Computed values

We ran harmonic transition-state theory on rev-vdW-DF2 on the reaction CH3CH2OH* → CH3CH2O* + H* on Ru(0001) precovered with 1.3 cod per nm² (1.59 nm² cell, cod: 1,5-cyclooctadiene) (remark: this method missed its lab check on clean surfaces' barriers; any barrier to entering the layer is left out) and found that its log10 of the reactive sticking coefficient at 300 °C, neglecting site blocking by the layer is -1.3.

When the formation of SiH3SiH2* and H* from Si2H6* on the Ni/Si-terminated NiSi(111) slab with PF3 preadsorbed at a surface density of 2.6 nm⁻² (A = 1.16 nm²) is calculated with harmonic transition-state theory on optB88-vdW//rev-vdW-DF2 (remark: the same calculation in rev-vdW-DF2 missed its lab check on clean surfaces' barriers; the layer rearranges into a higher form than its reference, and a lower one may exist; any barrier to entering the layer is left out), the log10 of the reactive sticking coefficient at 300 °C, neglecting site blocking by the layer is -4.0.

We ran harmonic transition-state theory on RPBE//rev-vdW-DF2 on N2H4* → 2 NH2* on I-precovered Mo(321) (6.3 I/nm²) (A = 1.11 nm²) (remark: the barrier may be too high, as the path starts above the reactants' lowest state; any barrier to entering the layer is left out) and found that its log10 of the reactive sticking coefficient at 300 °C, neglecting site blocking by the layer is -8.9.

We ran harmonic transition-state theory on r²SCAN+rVV10//rev-vdW-DF2 on RhF6(a) → RhF5(a) + F(a) on the Rh(111) surface with a preadsorbed zinc density of 15.9 atoms/nm² (A = 1.01 nm²) (remark: the same calculation in rev-vdW-DF2 missed its lab check on clean surfaces' barriers; the slab's lower magnetic state isn't used; may be too fast, as any rise to the separated fragments isn't counted; further bonds break past the saddle) and found that its log10 of the reaction probability per gas-surface collision at 300 °C is 0.0.

We ran harmonic transition-state theory on RPBE//rev-vdW-DF2 on the reaction Ir(acac)(CO)2* → Ir(CH3C(O)CC(CH3)O)(CO)2* + H* on Ir(111) precovered with 5.0 C2H5 per nm² (1.61 nm² cell, acac: acetylacetonate) (remark: the barrier may be too low, as DFT didn't follow the whole path; DFT didn't follow the whole path; may be too fast, as any rise to the separated fragments isn't counted) and found that its log10 of the reactive sticking coefficient at 300 °C, neglecting site blocking by the layer is -36.1.

When the reaction Cu(P(CH3)3)(acac)* → Cu(CH3C(O)CHC(CH2)O)(P(CH3)3)* + H* on Al-terminated θ-CuAl2(001) precovered with 21.9 Cu per nm² (1.83 nm² cell, acac: acetylacetonate) is calculated with harmonic transition-state theory on optB88-vdW//rev-vdW-DF2 (remark: the same calculation in rev-vdW-DF2 missed its lab check on clean surfaces' barriers; the surface itself rearranges; counts from the reactant's rearranged layer; the top may be too high, as its layer is in a higher form than the reactant's; the layer is metastable; may be too fast, as any rise to the separated fragments isn't counted), the log10 of the reaction probability per gas-surface collision at 300 °C is 0.0.

We ran harmonic transition-state theory on rev-vdW-DF2 on the surface reaction CoH(PF3)4(ads) → Co(PF3)4(ads) + H(ads) on CoSi(100) (Co/Si termination, Co precoverage 20.5 nm⁻²) (A = 1.56 nm²) (remark: this method missed its lab check on clean surfaces' barriers; may be too fast, as any rise to the separated fragments isn't counted) and found that its log10 of the reaction probability per gas-surface collision at 300 °C is -0.7.

When the reaction HBr* → Br* + H* on Si-terminated tetragonal MoSi2(112) precovered with 6.5 Br per nm² (1.24 nm² cell) is calculated with harmonic transition-state theory on optB88-vdW//rev-vdW-DF2 (remark: the same calculation in rev-vdW-DF2 missed its lab check on clean surfaces' barriers; the layer has a lower arrangement that the search missed; the surface itself rearranges), the log10 of the reactive sticking coefficient at 300 °C, neglecting site blocking by the layer is -3.5.

When the elementary step SiH2I2* → SiH2I* + I* on the Si-precovered (7.6 per nm²) Si-terminated IrSi(011) surface, axes b < a < c (A = 1.57 nm²) is calculated with harmonic transition-state theory on RPBE//rev-vdW-DF2 (remark: DFT didn't follow the whole path), the log10 of the reaction probability per gas-surface collision at 300 °C is -9.3.

We ran harmonic transition-state theory on RPBE//rev-vdW-DF2 on Ta(CH3)3Cl2* → Ta(CH2)(CH3)2Cl2* + H* on I-precovered, Si-terminated TaSi2(10-12) (6.5 I/nm²) (A = 1.53 nm²) (remark: the surface itself rearranges; the layer rearranges into a higher form than its reference, and a lower one may exist; the search may have missed a lower arrangement of the layer; may be too fast, as any rise to the separated fragments isn't counted) and found that its log10 of the reactive sticking coefficient at 300 °C, neglecting site blocking by the layer is -40.2.

We ran harmonic transition-state theory on RPBE//rev-vdW-DF2 on the reaction Ni(CO)4* → Ni(CO)3* + CO* on Al/Ni-terminated NiAl(110) precovered with 2.1 CH3CH(CH2)CH3 per nm² (A = 0.94 nm²) (remark: no saddle, as the path falls straight to the products; may be too fast, as any rise to the separated fragments isn't counted) and found that its log10 of the reactive sticking coefficient at 300 °C, neglecting site blocking by the layer is -10.8.

When MoO2Br2* → MoOBr2* + O* on Br-precovered, Si-terminated Mo3Si(110) (7.4 Br/nm²) (A = 1.35 nm²) is calculated with harmonic transition-state theory on r²SCAN+rVV10//rev-vdW-DF2 (remark: the same calculation in rev-vdW-DF2 missed its lab check on clean surfaces' barriers; the layer rearranges into a higher form than its reference, and a lower one may exist; any barrier to entering the layer is left out; no saddle, and the path may rise further; may be too fast, as any rise to the separated fragments isn't counted), the log10 of the reactive sticking coefficient at 300 °C, neglecting site blocking by the layer is -7.1.

We ran harmonic transition-state theory on RPBE//rev-vdW-DF2 on the reaction SiH2I2* → SiHI2* + H* on Si-terminated NbSi2(10-12) precovered with 3.9 N(CH3)2 per nm² (A = 1.53 nm²) (remark: the surface itself rearranges; the layer rearranges into a higher form than its reference, and a lower one may exist; any barrier to entering the layer is left out; only an estimate, as no saddle converged) and found that its log10 of the reactive sticking coefficient at 300 °C, neglecting site blocking by the layer is -25.1.

We ran harmonic transition-state theory on rev-vdW-DF2 on the reaction TiCpCl3* → TiCpCl2* + Cl* on Al-terminated γ-TiAl(110) precovered with 7.3 CH3 per nm² (A = 1.37 nm²) (remark: this method missed its lab check on clean surfaces' barriers; the surface itself rearranges; counts from the reactant's rearranged layer; any barrier to entering the layer is left out; may be too fast, as any rise to the separated fragments isn't counted) and found that its log10 of the reactive sticking coefficient at 300 °C, neglecting site blocking by the layer is -7.6.

When the elementary step Si3H8(ads) → SiH3SiHSiH3(ads) + H(ads) on PF3-precovered (2.9 nm⁻²) δ-Ni2Si(100) with Ni termination, indexed in the b < a < c setting (A = 1.05 nm²) is calculated with harmonic transition-state theory on optB88-vdW//rev-vdW-DF2 (remark: the same calculation in rev-vdW-DF2 missed its lab check on clean surfaces' barriers; the layer rearranges into a higher form than its reference, and a lower one may exist), the log10 of the reactive sticking coefficient at 300 °C, neglecting site blocking by the layer is 0.0.

We ran harmonic transition-state theory on RPBE//rev-vdW-DF2 on Al(C2H5)3* → Al(C2H5)2* + C2H5* on the (111) face of Al3Sc, Al/Sc-terminated, with 6.9 Br nm⁻² preadsorbed (A = 1.16 nm²) (remark: may be too fast, as any rise to the separated fragments isn't counted) and found that its log10 of the reactive sticking coefficient at 300 °C, neglecting site blocking by the layer is -19.0.